At the sX-LDA level, ZrTiTe2 [P-6m2, no. 187] (1 + 1 superlattice) shows a computed bandgap of 0.00 eV.

At the WC level, TlKS [Pnma, no. 62] shows a computed bandgap of 1.23 eV.

According to PBEsol+DMFT, Mn2CoIn [F-43m, no. 216] (remark: not the ground state) has a computed bandgap of 0.00 eV.

According to DFT (r2SCAN), Co4Pt2Al3Ga3 [Pmmm, no. 47] (1 + 1 superlattice) has a computed bandgap of 0.00 eV.

According to DFT (r2SCAN), SrNi2Ge [R-3m, no. 166] has a computed bandgap of 0.00 eV.

At the DFT (r2SCAN) level, Pt2Al [I4/mmm, no. 139] shows a computed bandgap of 0.00 eV.

At the hybrid DFT (HSE06) level, RuPtCoNi2Al3 [R3m, no. 160] (1 + 1 superlattice) shows a computed bandgap of 0.00 eV.

According to DFT-PBEsol, Nb2SeS [Pmm2] (1 + 1 superlattice) has a computed bandgap of 0.00 eV.